Simulation summary

[RuOF3(OH)(H2O)](aq), distorted octahedral, singlet
functional: ωB97M-V/SMD//B3LYP-D4 with no outer waters
lowest Wiberg bond order from Ru to F: 0.48
highest Wiberg bond order from Ru to F: 0.54
Wiberg bond order from Ru to oxo: 1.92
Wiberg bond order from Ru to hydroxide: 0.82
Wiberg bond order from Ru to water: 0.17

aqueous [RuF6]²⁻, octahedral, triplet
functional: ωB97M-V/SMD//B3LYP-D4 with no outer waters
lowest Wiberg bond order from Ru to F: 0.46
highest Wiberg bond order from Ru to F: 0.56

[RuOF4(HF)](aq), distorted octahedral, triplet
functional: ωB97M-V/SMD//B3LYP-D4 with no outer waters
lowest Wiberg bond order from Ru to F: 0.57
highest Wiberg bond order from Ru to F: 0.65
Wiberg bond order from Ru to HF: 0.09
Wiberg bond order from Ru to oxo: 1.87

aqueous species RuF4(OH)(H2O)²⁻, octahedral, doublet
functional: ωB97M-V/SMD//B3LYP-D4 with no outer waters
lowest Wiberg bond order from Ru to F: 0.34
highest Wiberg bond order from Ru to F: 0.40
Wiberg bond order from Ru to hydroxide: 0.59
Wiberg bond order from Ru to water: 0.26

[RuF3(H2O)3]⁺ cation in water, octahedral, triplet
functional: ωB97M-V/SMD//B3LYP-D4 with no outer waters
lowest Wiberg bond order from Ru to F: 0.56
highest Wiberg bond order from Ru to F: 0.65
lowest Wiberg bond order from Ru to water: 0.35
highest Wiberg bond order from Ru to water: 0.40